First-principles data

ZnRh2Sr2 (Immm)
functional: r2SCAN
single-crystal elastic constant C44: 20.9 GPa
single-crystal elastic constant C55: 23.6 GPa
single-crystal elastic constant C66: 39.0 GPa

Mn2La2Si2C (C2/m)
functional: r2SCAN
volume scaling exponent of the magnetic moment: 0.98
bulk modulus: 71.5 GPa